At the rev-vdW-DF2 + harmonic transition-state theory level, inward N diffusion at Pt(111) (N coverage 10.6 nm⁻² (5 per cell), least strongly bound atom, lowest-energy subsurface site at depth ≤ 2.15 Å → lowest-energy site at depth 2.15–4.3 Å, others stay on the surface) (remark: not checked against measurements) shows a common logarithm of the first-order rate constant (s⁻¹) at 200 °C of 1.3, a common logarithm of the first-order rate constant (s⁻¹) at 300 °C of 3.4 and a common logarithm of the first-order rate constant (s⁻¹) at 400 °C of 4.9.
At the ωB97M-V/SMD//B3LYP-D4 level, the wet-etch step in which HF in water breaks the Si-O bond of the SiO2 cluster model Si(OH)2F-OSi(OH)3 (plus 2 explicit H2O, etchant conc. 1 M, proceeding associatively on a path other than the lowest found) (remark: this method missed its lab check) shows a ΔG‡(25 °C, largest rise from reactants or any earlier minimum) of 42.1 kJ/mol.
At the r2SCAN-D4//ωB97X-D3(BJ) level, gaseous CoCp(py) (name: (cyclopentadienyl)(pyridine)cobalt) (remark: not checked against measurements) shows an IP_vert of 5.72 eV, an IE_ad of 5.73 eV, an EA (vertical) of 0.30 eV, an EA_adiab of 0.66 eV and an anion vertical detachment energy of 0.66 eV.
At the PBEsol on r2SCAN+rVV10 geometries level, a free-standing (0001) film of 6 cation layers cut from hexagonal (P-3m1) La2O3 (indexed on a 3.9 × 3.9 × 6.1 Å cell, 2×2 cell, bare) (remark: not checked against measurements) shows an E_surf (mean of both faces) of 0.8 J m⁻², an energy relative to bulk hexagonal (P-3m1) phase of 220.6 meV per cation and an abs. face-to-face vacuum-level offset of 0.00 eV.
At the DFT-r2SCAN level, the (Cu_i + Mg_Al) complex in corundum (aluminum oxide) (charge-state-specific ground-state geometry) (remark: the supercell may bias an open shell's anisotropy; not checked against measurements) shows an algebraically smallest eigenvalue of Pij, the elastic dipole tensor, in the +1 charge state with EF at the valence-band edge (positive if the crystal expands) of 11.4 eV, a median eigenvalue of Pij for q = +1 and EF = Ev (positive = lattice expansion) of 15.8 eV and a largest eigenvalue of the defect force-dipole tensor at charge +1, with the Fermi level at the valence band edge (positive when the defect expands the lattice) of 36.9 eV.
According to r2SCAN ΔSCF on r2SCAN+rVV10 geometries, a C atom (bonded to 2 H, C and Si) of intact adsorbed (3-aminopropyl)triethoxysilane on Ru(0001) surface with a monolayer of hydrogen adsorbed at fcc hollow sites (adsorbed at a surface density of 0.63 × 10¹⁴ per cm²) (remark: its lab check passed, but had no case like this; at best metastable, as a reacted form is lower; the hole is probably overscreened in this small cell) has a C 1s core-level binding energy (CLBE, Fermi-level reference, aligned to one measured peak) of 284.55 eV.
At the ωB97M-V/SMD//B3LYP-D4 with no outer waters level, the reaction [VO(H2O)5]²⁺ + C2H4NO2⁻ ⇌ [VO(C2H4NO2)(H2O)3]⁺ + 2 H2O in aqueous solution (ligand, in any protonation state: glycinate) (remark: this method missed its lab check; the method's mean absolute error on like measurements is 9.3 log units) shows a lg K for complex formation at 25 °C of 19.5 and a ΔG°_rxn(25 °C) of -111.2 kJ/mol.
At the rev-vdW-DF2 level, Nb in place of one Mo atom 4.6 Å below the Si-terminated hexagonal MoSi2(10-11) surface shows a vertical position of Nb above the clean surface's outermost atoms of -4.54 angstrom, a shift of Nb from its lattice site of 0.03 angstrom, a shortest Nb–Si distance of 2.57 angstrom, a shortest Nb–Mo distance of 3.16 angstrom, a Bader charge of the niobium atom of 0.76 e and a maximum atomic displacement d_max in the host of 0.05 angstrom.
According to DD-PBE0 on HSE06 geometries, the (Hf_Si + C_Si) complex in β-silicon nitride (charge +1, spin 1/2, about C1 symmetry, nucleus: N with 2 Si at 1.70 to 1.71 Å and 1 Hf at 1.99 Å, 2.67 Å from the atom with the most spin) has an a_iso(¹⁴N) of 10.3 MHz, a dipolar hyperfine coupling T of ¹⁴N (A∥ = A_iso + 2T) of 6.41 MHz and a spin-up minus spin-down electron count in the atom's Voronoi cell of 0.114 electrons.
According to HSE06 ΔSCF on r2SCAN+rVV10 geometries, a C atom (in C3H6O2; bonded to 2 H and 2 C) of reacted EtCOOH (turned into C4H9O2 (with CH3 from the slab, on Si)) on amorphous SiO2 surface with OSiMe3 and OH densities of 2.1 and 2.1 nm⁻², respectively (adsorbed at a surface density of 0.69 × 10¹⁴ per cm²) (remark: not checked against measurements; one small patch, and a learned potential made the glass; the surface is metastable, as it has a lower form; other products may be lower) has a core-level C 1s binding-energy shift (relative to C bonded to 2 H and 2 C in gaseous EtCOOH) of -1.86 eV.
At the r2SCAN + T-matrix level, Bi_Mg in cubic magnesia (Fm-3m) (q = +3) (remark: not checked against measurements; the defect's scattering is probably a little low; a charged defect's resonance can depend on the cell's size) shows a first (lowest) phonon-scattering resonance frequency, from phase shifts, whether sharp or broad of 3.9 THz.
According to HSE06 on r2SCAN geometries, InAlP2 (P-4m2) with Zn on 6.25% of the Al sites (6.8×10²⁰ cm⁻³) (ordered alloy, periodic array of neutral dopants, at the undoped r2SCAN lattice, no spin-orbit coupling) (remark: not checked against measurements) has a band velocity at the Fermi surface normalized to the undoped band's (corrected for the dopant array's band folding) of 1.01, a spectral weight of the unfolded band at the Fermi surface of 90 %, a Zn character of the band at the Fermi surface of 2.1 % and a contribution of the replaced host atom to the band at the Fermi surface before doping of 0.3 %.
At the ωB97M-V/SMD//B3LYP-D4 level, the breaking of the Si-C bond of SiF3-CH=CH2 by the OH⁻ anion in aqueous solution (cluster model of an as-deposited or plasma-exposed low-k film) (3 extra explicit H2O, [etchant] = 1 M, associative pathway) (remark: this method missed its lab check) shows a gas-phase electronic contribution to ΔG‡ at 25 °C of 150.1 kJ/mol, an implicit solvation contribution to the free energy barrier at 25 °C of -14.4 kJ/mol, a ΔZPE‡ at 25 °C of -11.1 kJ/mol, a ΔH‡_thermal (25 °C, excl. ZPE) of -4.2 kJ/mol and an activation entropy term −TΔS‡ at 25 °C of 9.6 kJ/mol.
At the PBEsol on HSE06 geometries level, a Ga vacancy (charge +3; 6.1 Å into the GaN from the interface at the Ga face (0001) of GaN; nearest its centre are N at 0.7 Å, N at 1.6 Å and N at 1.7 Å) in a stack of Al2O3 film on the GaN(0001) substrate (remark: atoms' shifts narrowly missed their lab check; one small model of the interface; the glass has partly ordered; atoms move off their sites) shows a defect-induced initial-state Ga 2p binding-energy shift for one atom 3.5 Å from the defect center (lower-valued of 2 site types at that distance) of 1.69 eV, a defect-induced Ga 2p BE shift without final-state effects (mean of 2 atoms 3.5 Å from the defect center, higher signed value of the 2 site types there) of 1.77 eV and an initial-state contribution to the defect-induced N 1s binding-energy shift of an atom 3.6 Å from the defect's center of 1.39 eV.
According to DFT-PBEsol, the (V_Ta + Cr_Ta) complex in cubic tantalum metal (Im-3m) (at the energy minimum of the migration path) (remark: this method missed its lab check) has a lowest eigenvalue of the elastic dipole tensor (positive for lattice expansion) of -18.5 eV, a median of the three elastic dipole tensor eigenvalues (positive when the crystal tends to expand) of -18.4 eV and an elastic dipole tensor, max. principal value (> 0 for expansion) of -18.4 eV.
According to optB86b-vdW on r2SCAN geometries, Rh migration by the vacancy mechanism in ZrSi2 (Cmcm) (on Si's site, paired with a vacancy of Si, axes c < a < b, rich limits set by the pure elements or spontaneous vacancies, ignoring other compounds) (remark: the same calculation in r2SCAN missed its lab check; diffusion in real samples may be far faster) has an Ea for diffusion, equilibrium cv, Zr-rich of 1.63 eV and an Ea for diffusion, equilibrium cv, Si-rich of 2.63 eV.